First-principles data

When aqueous-phase [Zn(NH3)2(H2O)4]2+ (geometry: octahedral, multiplicity: 1) is calculated with B3LYP-D4/C-PCM with no outer waters, the Zn–N(ammine) bond distance is 2.103 angstrom, the length of the shortest Zn–OH₂ bond is 2.195 angstrom and the longest Zn–OH2 bond length is 2.211 angstrom.